DFT results

With BLYP, we obtain for Sr_Ca in Ca2Pd3Zn (space group R-3m, rhombohedral) (on 1 of 8 sublattice sites) a density of states within about 0.4 eV of the Fermi energy of 0.345 states/eV per atom.

With HSE06, we obtain for a (11-20)-oriented surface of ordered In0.75Al0.25Sb (space group P3m1, trigonal) (t_film = 6.8 Å) a calculated smallest direct gap of 1.169 eV.

With r2SCAN+rVV10, we obtain for a (110)-oriented surface of L10 NiFe (t_film = 8.7 Å) a calculated band gap of 0.0 eV.

With PBEsol, we obtain for a (001) film of CoNi2Al2 (about 7 Å thick (on the ordered crystal's own axes), with Cu for the outermost Ni) a magnetic moment per atom of 0.1 μB per atom.

With PET-OMAD-S (machine-learned potential), we obtain for the (100) surface of LaIrSn3 (space group I4mm) (7.1 Å film) a surface energy of 0.8 J/m².

Calculations on a (110)-oriented surface of Fe3Al2B2 (space group Cmmm, orthorhombic) (t_film = 8.5 Å) with HISS yield a magnetic moment per atom of 0.9 μB per atom.

With PBEsol+U, we obtain for a (100)-oriented surface of NbVO5 (space group P4/nmm, tetragonal) (t_film = 10.2 Å) (remark: doubtful: it includes the strain energy of another functional's geometry) a surface energy of 0.8 J/m².

With HSE06, we obtain for Mg3Ga2Al (space group Ibam, orthorhombic) a calculated band gap of 0.0 eV.

With PET-MAD-S 1.6 (machine-learned potential), we obtain for HfZr5Si3 (space group Amm2, orthorhombic) a formation enthalpy of -0.8 eV/atom.

Calculations on TiRh3Au5 (space group Imm2, orthorhombic) with LDA yield a density of states within about 0.4 eV of the Fermi energy of 0.787 states/eV per atom.

With MACE-MPA-0 (machine-learned potential), we obtain for RbInBr2 (space group C2/c, monoclinic) (remark: doubtful: it relaxed to a cell whose proportions differ from the given one's by over 8%) a G_Hill of 4.31 GPa, an E_Hill of 11.24 GPa, a maximum zone-centre vibrational frequency of the computational cell of 92.74 cm⁻¹, a ν_VRH of 0.305, a longitudinal wave speed c_L in a polycrystal of 2.080 km/s and a transverse sound velocity v_t of the polycrystalline aggregate of 1.102 km/s.

Calculations on a (10-10)-oriented surface of Ti6CoS2 (space group P-62m, hexagonal) (t_film = 5.8 Å) with PBEsol yield a surface energy of 1.7 J/m².

Calculations on GeGa2Te4 (space group I-4, tetragonal) with HSE06 yield a V/N of 34 Å³ per atom.

Calculations on the (001) surface of Li2AuSn2 (space group I41/amd) (19.6 Å film) with PBEsol+D3 (remark: doubtful: it includes the strain energy of another functional's geometry) yield a surface energy of 1.3 J/m².

With SCAN0, we obtain for a vanadium-for-silicon substitution in 2H-SiC (space group P6_3mc, hexagonal) (on 1 of 18 sublattice sites) (remark: doubtful) a calculated largest gap near E_F of 1.889 eV. Experiment gives undoped SiC (2H, P63mc) a band gap of 3.3 eV (298 K, indirect, approximate).

With HSE06, we obtain for the (100) surface of K2MgGeS4 (space group C2) (7.1 Å film) a calculated band gap of 3.8 eV.

Calculations on Ta9Zn2Pd25 (space group C2, monoclinic) (widely separated impurity pair) with r2SCAN-L yield a density of states within about 0.4 eV of the Fermi energy of 0.462 states/eV per atom.

Calculations on a (001)-oriented surface of Rh2B (space group Pnnm, orthorhombic) (t_film = 9.4 Å) with r²SCAN yield a surface energy of 2.7 J/m².

With r2SCAN+D3(BJ)-ATM, we obtain for a neutral Cs vacancy (next to 3 F and 3 H) in Cs3H2F (space group P-3m1) (24-atom cell, from the pure elements) a formation enthalpy of 3.3 eV.

Calculations on neutral O_i in ScSi2TaO8 (space group I-4, tetragonal) (supercell of 24 atoms) with M05-2X yield a calculated largest gap near E_F of 8.469 eV and a calculated energy gap between occupied and unoccupied states of 8.469 eV.

With WC, we obtain for a (10-10)-oriented surface of HfTiSi (space group P-62m, hexagonal) (t_film = 18.0 Å) a calculated band gap of 0.0 eV.

Calculations on a (11-20)-oriented surface of Hf2ZrNbN3 (space group R3m, rhombohedral) (t_film = 6.3 Å) with PBEsol yield a surface energy of 2.4 J/m².

Calculations on a (100)-oriented surface of BaGa4 (space group I4/mmm, tetragonal) (t_film = 13.6 Å) with HSEsol yield a work function of 3.6 eV.

Calculations on Se_Te in Rb2ZnTe2 (space group Ibam, orthorhombic) (on 1 of 12 sublattice sites) with HSE06 yield a substitution energy of -0.3 eV.